Within r²SCAN+rVV10, the reaction Zn* + 2 F* + pyridine(g) → Zn vacancy + ZnF2(py)(g) (py = pyridine) at a top Zn atom (originally bonded to 4 F and 1 O) on fluorinated w-ZnO(10-10) (11.9 F/nm²) (surface area of 1.34 nm² per cell) (remark: not checked against measurements; the surface is metastable, as it has a lower form) is found to have an overall reaction energy per atom removed of 1.57 eV. The reaction Hf* + 4 F* + 2 CF3COOH(g) → Hf vacancy + HfF2(CF3COO)2(g) + 2 HF(g) at a top Hf atom (originally bonded to 6 F) on HfF4(100) facet (surface area of 1.52 nm² per cell) was studied in HSE06-D3(BJ)//r²SCAN+rVV10 (remark: r2SCAN+rVV10 missed its lab check on which materials etch), where its overall reaction energy per atom removed equals 3.64 eV.